First-principles data

[r2SCAN] Be3Hf on amorphous ZrO2 (remark: a learned potential made the glass): work function of the separated electrode = 3.83 eV, W_sep (unrelaxed) = 3.94 J m⁻²
[r2SCAN] interface between Zr3Ru and Al2O3 (remark: a learned potential made the glass): work function of the separated electrode = 3.26 eV, W_sep (unrelaxed) = 3.34 J m⁻²
[r2SCAN] interface between Ni3Ti and HfO2 (remark: a learned potential made the glass): work function of the separated electrode = 3.95 eV, W_sep (unrelaxed) = 2.78 J m⁻²
[r2SCAN] interface between TlSi and Al2O3 (remark: a learned potential made the glass): work function of the separated electrode = 3.72 eV, W_sep (unrelaxed) = 0.702 J m⁻²
[r2SCAN] interface between Ti3Be and Al2O3 (remark: a learned potential made the glass): work function of the separated electrode = 3.57 eV, W_sep (unrelaxed) = 3.98 J m⁻²
[r2SCAN] interface between Mo3Pt and Al2O3 (remark: a learned potential made the glass): work function of the separated electrode = 4.19 eV, W_sep (unrelaxed) = 2.20 J m⁻²
[r2SCAN] CoTi on amorphous ZrO2 (remark: a learned potential made the glass): work function of the separated electrode = 3.62 eV, W_sep (unrelaxed) = 3.80 J m⁻²
[r2SCAN] interface between CoSb and HfSiO4 (remark: a learned potential made the glass): work function of the separated electrode = 4.50 eV, W_sep (unrelaxed) = 0.124 J m⁻²
[r2SCAN] interface between Ir3Nb and ZrO2 (remark: a learned potential made the glass): work function of the separated electrode = 4.45 eV, W_sep (unrelaxed) = 2.78 J m⁻²
[r2SCAN] interface between V3Ti and HfO2 (remark: a learned potential made the glass): work function of the separated electrode = 3.69 eV, W_sep (unrelaxed) = 3.88 J m⁻²
[r2SCAN] interface between PtRe and Al2O3 (remark: a learned potential made the glass): work function of the separated electrode = 4.87 eV, W_sep (unrelaxed) = 1.56 J m⁻²
[r2SCAN] In on amorphous HfO2 (remark: a learned potential made the glass): work function of the separated electrode = 3.90 eV, W_sep (unrelaxed) = 0.403 J m⁻²
[r2SCAN] interface between Tc3Ni and Al2O3 (remark: a learned potential made the glass): work function of the separated electrode = 4.29 eV, W_sep (unrelaxed) = 2.16 J m⁻²
[r2SCAN] interface between Ta3Ag and ZrO2 (remark: a learned potential made the glass): work function of the separated electrode = 3.93 eV, W_sep (unrelaxed) = 2.00 J m⁻²
[r2SCAN] Ti3Be on amorphous ZrO2 (remark: a learned potential made the glass): work function of the separated electrode = 3.70 eV, W_sep (unrelaxed) = 4.43 J m⁻²
[r2SCAN] interface between Al3Tc and ZrO2 (remark: a learned potential made the glass): work function of the separated electrode = 4.17 eV, W_sep (unrelaxed) = 2.13 J m⁻²
[r2SCAN] interface between CrRu and ZrO2 (remark: a learned potential made the glass): work function of the separated electrode = 4.21 eV, W_sep (unrelaxed) = 2.68 J m⁻²
[r2SCAN] interface between AlSi3 and Al2O3 (remark: a learned potential made the glass): work function of the separated electrode = 4.45 eV, W_sep (unrelaxed) = 2.02 J m⁻²
[r2SCAN] interface between HfSb and ZrO2 (remark: a learned potential made the glass): work function of the separated electrode = 3.84 eV, W_sep (unrelaxed) = 2.08 J m⁻²
[r2SCAN] CoSc on amorphous HfO2 (remark: a learned potential made the glass): work function of the separated electrode = 3.17 eV, W_sep (unrelaxed) = 3.87 J m⁻²
[r2SCAN] interface between NbY and HfO2 (remark: a learned potential made the glass): work function of the separated electrode = 3.02 eV, W_sep (unrelaxed) = 3.55 J m⁻²
[r2SCAN] interface between Zr3Ag and HfO2 (remark: a learned potential made the glass): work function of the separated electrode = 3.54 eV, W_sep (unrelaxed) = 3.06 J m⁻²
[r2SCAN] interface between AlPt and Al2O3 (remark: a learned potential made the glass): work function of the separated electrode = 4.43 eV, W_sep (unrelaxed) = 1.78 J m⁻²
[r2SCAN] interface between Ru3Hf and HfO2 (remark: a learned potential made the glass): work function of the separated electrode = 4.02 eV, W_sep (unrelaxed) = 2.82 J m⁻²
[r2SCAN] interface between Zr and HfO2 (remark: a learned potential made the glass): work function of the separated electrode = 3.40 eV, W_sep (unrelaxed) = 3.76 J m⁻²
[r2SCAN] interface between Pt3Cr and HfO2 (remark: a learned potential made the glass): work function of the separated electrode = 4.86 eV, W_sep (unrelaxed) = 2.03 J m⁻²
[r2SCAN] BiZr on amorphous Al2O3 (remark: a learned potential made the glass): work function of the separated electrode = 4.00 eV, W_sep (unrelaxed) = 0.710 J m⁻²
[r2SCAN] interface between Ag3Sn and ZrO2 (remark: a learned potential made the glass): work function of the separated electrode = 4.21 eV, W_sep (unrelaxed) = 0.494 J m⁻²
[r2SCAN] interface between V3Nb and HfSiO4 (remark: a learned potential made the glass): work function of the separated electrode = 3.78 eV, W_sep (unrelaxed) = 2.18 J m⁻²
[r2SCAN] interface between Mo3Pt and HfO2 (remark: a learned potential made the glass): work function of the separated electrode = 4.10 eV, W_sep (unrelaxed) = 2.72 J m⁻²
[r2SCAN] Co3Sr on amorphous ZrO2 (remark: a learned potential made the glass): work function of the separated electrode = 2.69 eV, W_sep (unrelaxed) = 2.73 J m⁻²
[r2SCAN] interface between LuSn and HfO2 (remark: a learned potential made the glass): work function of the separated electrode = 3.22 eV, W_sep (unrelaxed) = 2.77 J m⁻²